| crystal | symmetry | system | theory | result |
|---|---|---|---|---|
| ReWS$_4$ | P-6m2 | at 4 GPa | PBE | net spin moment 0.00 μ_B/atom |
| cubic perovskite NaSbO$_3$ | - | - | LDA | density of states N(E) averaged over approximately E$_F$ ± 0.2 eV 0.172 states/eV per atom |